{"compound": "bare W(110) surface", "system": "surface W atom (bonded to 10 W, and to C and Cu of the adsorbate; level with the adsorbate-free surface's top heavy atom) beside the adsorbed product of the step Cu(acac)2 → Cu(acac)* + acac*, at a coverage of 0.88/nm²", "method": "r2SCAN on r2SCAN+rVV10 geometries", "remark": "the product may have lower forms", "Bader atomic charge q(W) in the electronic ground state [e]": 0.25, "atoms-in-molecules (AIM) charge on W with the core vacancy present and its charge counted [e]": -0.35}